DFT results

According to r²SCAN, trigonal gallium aluminum nitride GaAlN2 (P3m1, trigonal) has a ΔE (vs. Pmn21 phase) of 2.56 meV/atom.
At the PBEsol+D3(BJ) level, rhombohedral magnesium zinc oxide MgZnO2 (R-3m, rhombohedral) (remark: doubtful: it includes the strain energy of another functional's geometry) shows a ΔE (vs. Pmn21 phase) of -67.14 meV/atom.